Calculated properties

crystal & symmetry & system & method & remark & result \\
\hline
MgO$_{5}$Sn$_{2}$ & Cmcm, no. 63 & - & DFT-PBEsol & doubtful & hole effective mass m$_{h}$* harmonically averaged over directions 1.454 m_0 \\
HfTa2TiO8 & Pm & at 8 GPa & DFT-PBEsol & - & theoretical band-gap energy 0.00 eV \\
Ag$_{2}$Se & Cmce, no. 64 & - & SevenNet-0 (machine-learned potential) & - & VRH shear modulus G 7.59 GPa; Hill Young's modulus E$_{H}$ 21.77 GPa; ΔE relative to Cmcm 36.13 meV/atom; Poisson's ratio (Voigt–Reuss–Hill average) 0.434; speed of sound (longitudinal, polycrystalline) 2.928 km/s; shear sound speed (polycrystalline) 0.999 km/s \\
ordered Sn$_{0.6}$Si$_{0.4}$ & R3m, no. 160 & - & GFN1-xTB (tight binding) & - & lowest q = 0 optical phonon frequency ν$_{opt}$ (minus sign if imaginary) 17.99 cm⁻¹ \\